| crystal | symmetry | system | functional | remark | surface energy σ [J m⁻²] | measured |
|---|---|---|---|---|---|---|
| cesium scandium sulfide (CsSc$_3$S$_5$) | C2/m | (3 1 2) facet | r²SCAN+rVV10 | - | 0.57 | - |
| copper iridium telluride (CuIrTe$_4$) | P2$_1$/c | (0 1 0) facet | r²SCAN+rVV10 | - | 0.66 | - |
| Dy$_6$Co$_2$Ga intermetallic | Immm | (1 0 0) facet | DFT-r2SCAN | - | 1.11 | - |
| strontium palladium silicide (SrPdSi) | P2$_1$3 | (4 1 2) facet | DFT-r2SCAN | - | 1.13 | - |
| rock-salt SnTe (2 1 0) surface | - | - | r²SCAN+rVV10 | - | 0.39 | - |
| CsRb$_{11}$(OCN)$_{12}$ (0 1 0) surface | C2 | - | DFT-r2SCAN | - | 0.27 | - |
| La$_3$Ni$_2$Cu$_9$ intermetallic | Immm | (0 3 1) facet, non-spin-polarized | DFT-r2SCAN | - | 1.23 | - |
| TaVMo4 | Cmmm | (110) surface | DFT-r2SCAN | - | 3.26 | - |
| hafnium germanide (Hf$_6$Ge$_{11}$) | P1 | (0 2 -1) facet | DFT-r2SCAN | - | 1.33 | - |
| Hf$_3$N$_2$Te (0001) surface | P6$_3$/mmc | - | DFT-r2SCAN | - | 0.08 | - |
| lanthanum titanium germanide (LaTiGe$_3$) | P6$_3$/mmc | (0001) facet | DFT-r2SCAN | - | 1.30 | - |
| lithium chromium oxide (Li$_2$CrO$_4$) | R-3 | (01-12) facet, non-spin-polarized | r²SCAN+U | - | 0.45 | - |
| alpha-AlF$_3$ (01-12) surface | R-3c | - | DFT-r2SCAN | - | 1.06 | - |
| scandium mercury nitride (Sc$_3$Hg$_4$N$_2$) | P-3m1 | (0001) facet | r²SCAN+rVV10 | - | 0.72 | - |
| cubic perovskite YRh$_3$B (1 0 0) surface | - | - | DFT-PBEsol | - | 2.33 | - |
| 4H-SiC | P63mc | (20-21) surface | DFT-r2SCAN | may be polar | 3.45 | SiC (hexagonal, P63mc): mean surface energy = 3 J/m² |